First-principles data

gaseous germanium dichloride (GeCl2), Ge atom (bonded to 2 Cl), isolated molecule | all-electron r²SCAN ΔSCF on r²SCAN+rVV10 geometries | ΔEB(Ge 3d5/2) relative to Ge bound to 4 H in GeH4(g) 1.61 eV